| Crystal | Case | Theory | Remark | Result |
|---|---|---|---|---|
| Ta((CH3)3CN)(N(CH3)2)(NH3) adsorbed on N-terminated ε-TaN(10-11) | - | rev-vdW-DF2 | this method missed its lab check | formation energy (against Ta(s), CH4(g), NH3(g) and H2(g)) 0.33 eV |
| NbCp(CO)3 adsorbed on Si-terminated NbSi2(10-12) | - | rev-vdW-DF2 | this method missed its lab check; the surface itself rearranges | formation energy (against Nb(s), CH4(g), H2O(g) and H2(g)) 8.60 eV |
| CF(ads) on Ir(211) | - | r2SCAN+rVV10//rev-vdW-DF2 | the same calculation in rev-vdW-DF2 missed its lab check | formation energy (against CH4(g), HF(g) and H2(g)) 1.11 eV |
| Hf(NH₂)(HI)I₃ adsorbed on the Hf/N-terminated HfN(100) surface | - | RPBE//rev-vdW-DF2 | the same calculation in rev-vdW-DF2 missed its lab check; the program warned about an electronic state | formation energy (against Hf(s), HI(g), NH3(g) and H2(g)) -7.00 eV |
| CH3CNHCH3 adsorbed on Rh(111) | - | rev-vdW-DF2 | this method missed its lab check | formation energy (against CH4(g), NH3(g) and H2(g)) 1.63 eV |
| fluorine substituting for oxygen in amorphous indium gallium oxide with In:Ga = 1:5 | O site, d(O–Ga) = 1.85, 1.86 Å and d(O–In) = 2.18 Å in the pristine structure, E_F = E_CBM, chemical potentials from ½F₂ and ½O₂ | DD-PBE0 | a learned potential made the glass; not checked against measurements; one site in one model | formation energy (charge +1) 0.20 eV; formation energy (charge -1) 0.00 eV |
| Cu(C2H5) adsorbed on Al-terminated θ-CuAl2(001) | - | r2SCAN+rVV10//rev-vdW-DF2 | the same calculation in rev-vdW-DF2 missed its lab check | formation energy (against Cu(s), CH4(g) and H2(g)) 1.63 eV |
| F interstitial in amorphous In-Zn-O (In:Zn = 5:1) | fluoride site at q = -1, bond lengths F–Zn 1.94 Å and F–In 2.15 Å, E_F at the CBM, referenced to ½F₂ | DFT (r2SCAN) | a learned potential made the glass; not checked against measurements; one site in one model | formation energy (charge -1) -2.84 eV |
| Me-amd adsorbed on Ru/Si-terminated CsCl-type RuSi(110) | Me-amd: N,N'-dimethylacetamidinate | r2SCAN+rVV10//rev-vdW-DF2 | the same calculation in rev-vdW-DF2 missed its lab check | formation energy (against CH4(g), NH3(g) and H2(g)) 3.63 eV |
| interstitial O in non-crystalline Ga₂O₃ | site relaxing to a peroxide at q = 0, d(O–Ga) = 1.97, 1.98 Å on the first O and 1.94, 1.95 Å on the second, E_F = E_CBM, μ_O = ½E(O₂) | HISS | a learned potential made the glass; not checked against measurements, and a related check on crystals missed; a single hole may be bound too weakly; one site in one model | formation energy (charge -1) -0.71 eV |
| AlH₂(N(CH₃)₃) adsorbed at the Al-terminated (110) face of Al₃Ti | - | r2SCAN+rVV10//rev-vdW-DF2 | the same calculation in rev-vdW-DF2 missed its lab check | formation energy (against Al(s), CH4(g), NH3(g) and H2(g)) 1.25 eV |
| interstitial H near the interface of amorphous HfO2 on amorphous In3GaZn2O8 | 3.6 Å into the amorphous In3GaZn2O8 from interface 2, bonded to 1 O at charge +1, bonded to 1 Ga + 1 In at charge -1, Fermi level at the VBM of amorphous In3GaZn2O8, against H2 molecules | hybrid DFT (HSE06) | one site in one model; not checked against measurements | formation energy (charge +1) -2.78 eV |